DFT results

Q: What does DFT (PBEsol) give for Cs2H2SeSO8 (space group Pc)?
A: The energy of mixing from CsHSO4 and CsHSeO4 in the P21/c structure is 1.193 meV/atom.